Simulation summary

Crystal & Symmetry & Method & Remark & Formation energy [eV/atom] & experimental value \\
\hline
BaMgGa$_2$Al & I$\bar{4}$m2 & optPBE-vdW & - & -0.42 & - \\
HfSe & P63/mmc & SevenNet-l3i5 (machine-learned potential) & - & -1.10 & - \\
VPtAl$_2$ & P4/mmm & PET-MAD-S 1.6 (machine-learned potential) & - & -0.67 & - \\
zinc zirconate & R$\bar{3}$ & vdW-DF-cx & doubtful: it includes the strain energy of another functional's geometry & -2.86 & - \\
TiSTe & P$\bar{6}$m2 & LDA & doubtful: it includes the strain energy of another functional's geometry & -0.90 & - \\
Rb2SCl4IBr & I4mm & LDA & doubtful: it includes the strain energy of another functional's geometry & -1.19 & - \\
Sn$_3$TeSe$_8$ & R$\bar{3}$m & r²SCAN+D3(BJ) & - & -0.32 & - \\
Mg2Zr2Li & I4/mmm & PBEsol & - & 0.17 & - \\
KZnCl3 & Cmc21 & HSE06+D3(BJ) & doubtful: it includes the strain energy of another functional's geometry & -1.66 & - \\
Ba$_2$CuO$_2$I & R$\bar{3}$m & r2SCAN & - & -2.21 & - \\
HfRu$_2$As$_2$ & I4/mmm & r2SCAN & - & -0.37 & - \\
NaAlSi & P6$_3$/mmc & vdW-DF & - & -0.12 & - \\
HfW$_2$S$_6$ & P$\bar{3}$1m & vdW-DF-C09 & - & -1.07 & - \\
CaZn$_2$Ga$_3$ & P6/mmm & TM & - & -0.23 & - \\
Ta2Al & Cmcm & r2SCAN & - & -0.17 & Ta2Al (P42/mnm): formation enthalpy -34.2 kJ/mol, or -0.118 eV/atom (298 K, Knudsen effusion mass spectrometry) \\
AgCu2Al & Ama2 & LDA & doubtful: it includes the strain energy of another functional's geometry & -0.10 & - \\